Simulation summary

[r2SCAN+rVV10] one Sr atom on free-standing graphene with a six-atom hole (one ring) whose 6 rim atoms each carry one F, where it lands: Bader charge of Sr = 1.74 e, shortest Sr–F distance d_min = 2.25 Å
[r2SCAN] HfZrO4 [Pc], Al on Hf's site next to Sr on Hf's site, polar orthorhombic phase, Hf and Zr in alternate (001) planes, charge -3, atom: Sr with 8 O at 2.34 to 3.06 Å, part of the defect: ground-state q_Bader(Sr) = 1.58 e
[r2SCAN] an extra Sr atom in amorphous sp²-bonded BN, charge +2, mean over cells (remark: the glass is a bond-switching model): Bader charge of Sr at the migration saddle point = 1.58 e, M_tot at the migration TS = 0.0 Bohr magnetons, d_min(Sr–X), X = any atom, migration saddle point = 2.48 Å, E_strain(TS) of the amorphous host, migration = -0.01 eV